Simulation summary

r2SCAN gives V2Mo (Fmmm) an average Bader volume per V atom of 12.5 Å³ and an average Bader volume per Mo atom of 17.1 Å³.
r²SCAN+rVV10 shifted to the HSE06 gap predicts that ordered Rb0.5Na0.5SrBr3 (No. 146) has an optical absorption edge at 1 μm⁻¹ (direct transitions only) of 5.71 eV, a theoretical offset of the absorption onset above the band gap of 0.03 eV, an optical absorption edge at 10 μm⁻¹ (direct transitions only) of 6.52 eV, a coefficient of direct absorption for 589 nm light of 0.00 per μm and a theoretical maximum power conversion efficiency of a 0.5 μm thick solar cell from direct absorption of 0.0 %.
r2SCAN gives Ba1 In1 Rh2 (No. 194) an average Bader volume per Ba atom of 30.4 Å³, an average Bader volume per Rh atom of 24.4 Å³ and an average Bader volume per In atom of 24.6 Å³.
r2SCAN gives Ga3 Hf3 Mo2 (No. 193) an interband ε_2 at 0.5 eV of 47, an interband ε_2 at 0.75 eV of 31, an interband ε_2 at 1 eV of 28, an interband ε_2 at 1.25 eV of 31, an interband ε_2 at 1.5 eV of 33 and an interband ε_2 at 2 eV of 24.
r2SCAN gives Na3 O8 Pt1 Rh3 (No. 166) a theoretical smallest direct gap including spin–orbit coupling (SOC) of 1.74 eV.
r2SCAN gives Mg3Au4Al4 (Immm) a ⟨q_Bader⟩(Mg) of 1.60 e, a ⟨q_Bader⟩(Au) of -2.93 e and a ⟨q_Bader⟩(Al) of 1.74 e.
r2SCAN predicts that Fe4CoRhSi2 (P-4m2) has a bare plasma frequency ω_pl of 4.37 eV, an rms electron group velocity at E_F of 4.31 ×10⁵ m/s, a λ × ρ_0 of 13.5 ×10⁻¹⁶ Ω m², a minimum plasma frequency of 4.36 eV, a maximum plasma frequency of 4.40 eV and a resistivity–mean free path product along the best axis of 13.3 ×10⁻¹⁶ Ω m².
r²SCAN+U shifted to the HSE06 gap gives C2 K2 Mn1 O6 (No. 166) an ordinary refractive index at 589 nm of 1.71 and an index of refraction along c at a wavelength of 589 nm of 1.54.
r2SCAN predicts that AgCu2F8 (P21/c) has a ⟨q_Bader⟩(Ag) of 1.38 e, a ⟨q_Bader⟩(Cu) of 1.59 e and a ⟨q_Bader⟩(F) of -0.57 e.
r2SCAN predicts that Al1 Au1 Ni1 Zr1 (No. 186) has a ρλ along the worst axis of 30.5 ×10⁻¹⁶ Ω m² and a spin polarization of the current of 26 %.
r2SCAN gives Ba1 Be1 Np1 S4 (No. 11) a volume per atom of 22.8 Å³ per atom.
r2SCAN gives La2Pd4Zn3Ga (P-4m2) a ⟨q_Bader⟩(La) of 1.61 e, a ⟨q_Bader⟩(Pd) of -0.90 e, a ⟨q_Bader⟩(Zn) of 0.09 e and a ⟨q_Bader⟩(Ga) of 0.13 e.
r2SCAN predicts that Co1 Ga1 Hf1 Ni1 (No. 216) has a Hf local moment of -0.03 Bohr magnetons, a Co local moment of 1.47 Bohr magnetons, a Ni local moment of 0.60 Bohr magnetons and a Ga local moment of 0.03 Bohr magnetons.
r²SCAN+U gives Bi3 Co1 O7 (No. 40) a 2p-projected electron count per O site in the occupied bands of 5.0 and a VBM-referenced center of mass of the occupied O 2p partial DOS of -3.26 eV.
r2SCAN gives Au10 Ca1 Pt2 (No. 69) an interband ε_2 averaged over 800–2500 nm of 33.
r²SCAN shifted to the HSE06 gap predicts that O6 Ru2 Zn1 (No. 136) has a theoretical offset of the absorption onset above the band gap of 0.01 eV, an optical absorption edge at 10 μm⁻¹ (direct transitions only) of 1.61 eV, a coefficient of direct absorption for 589 nm light of 43 per μm and a theoretical maximum power conversion efficiency of a 0.5 μm thick solar cell from direct absorption of 32.4 %.
r²SCAN+rVV10 predicts that C30H22N4O8 (No. 2) has a shortest H–O bond length of 1.05 Å, a shortest C–H bond length of 1.08 Å, a shortest H–N bond length of 1.10 Å, a shortest C–O bond length of 1.22 Å, a shortest C–N bond length of 1.33 Å and a smallest carbon–carbon separation d_min of 1.38 Å.
r2SCAN predicts that ScGa3N4 (Cm) has a ⟨q_Bader⟩(Sc) of 1.88 e, a ⟨q_Bader⟩(Ga) of 1.63 e and a ⟨q_Bader⟩(N) of -1.69 e.
r2SCAN gives Na2CaThF8 (I-4m2) an electron density-of-states effective mass of 23 m₀, an effective density of states in the conduction band at 300 K of 2.7e+21 per cm³, a ΔE to next CB of 0.00 eV, an effective hole mass of 3.9 m₀, a hole density-of-states effective mass of 3.9 m₀ and a VB effective density of states at 300 K of 2e+20 per cm³.
r2SCAN gives CaPd6Zn5 (Cmmm) a ΔH_f of -0.57 eV atom⁻¹.
r2SCAN predicts that K3 Mn1 N3 (No. 12) has a shortest Mn–N bond length of 1.66 Å and a shortest K–N bond length of 2.65 Å.
r2SCAN predicts that In1 Pd1 U1 (No. 189) has a ΔH_f of -0.48 eV atom⁻¹.
r2SCAN gives Ca3 Ga3 Rh2 (No. 62) a Ca-3d N(E_F) per eV per Ca atom of 0.33, a Rh-4d N(E_F) per eV per Rh atom of 0.43, a Ga-4s N(E_F) per eV per Ga atom of 0.030 and a Ga-4p N(E_F) per eV per Ga atom of 0.57.
r²SCAN+rVV10 shifted to the HSE06 gap gives C20H23N3O6S2 (No. 1) a n_∞ of 1.99, an electronic contribution to the dielectric constant of 3.96, a n(589 nm) of 2.65, a long-wavelength Δn of 0.791, an optical birefringence at 589 nm of 2.158 and an optical absorption edge at 1 μm⁻¹ (direct transitions only) of 1.62 eV.